DFT results

When Ga on the Si site (GaSi) in L21 Co$_{2}$MnSi (1-in-8 replacement) is calculated with DFT (PBEsol), the substitution energy is 0.77 eV.
When As on the S site (AsS) (site 1 of 2) in cesium nickel sulfide (Cs$_{2}$Ni$_{3}$S$_{4}$) in P6$_{3}$/mmc (1-in-16 replacement) is calculated with HSE06 hybrid DFT (remark: doubtful: it includes the strain energy of another functional's geometry), the substitution energy is 2.07 eV.